Compound & Space group & Case & Functional & Result \\
\hline
V₂Li₂Si₂O₉ & Pbcn, #60 & - & r2SCAN+U & volume per atom 10.1 Å3/atom \\
BaHfB₂O₆ & R3̄, #148 & - & hybrid DFT (HSE06) & magnetization M 0.00 μB per atom \\
PdSe & P6₃/mmc, #194 & - & r2SCAN+rVV10 & bulk modulus 127 GPa \\
Pd₃₂N & P4̄3m, #215 & non-spin-polarized & DFT (r2SCAN) & formation energy from the elements 0.05 eV atom⁻¹ \\
Ba7MgSn12O32 & Cm & - & r2SCANh & magnetization M 0.00 μB per atom \\
BiIn3Te3 & Cm & (310) surface & r2SCAN+rVV10 & E_surf 0.41 J m⁻² \\
BiAl₂P & I4̄2d, #122 & (112) slab & DFT (r2SCAN) & E_surf 0.79 J m⁻² \\
SrNi3Sb2 & C2/m & - & DFT (r2SCAN) & volume per atom 18.6 Å3/atom \\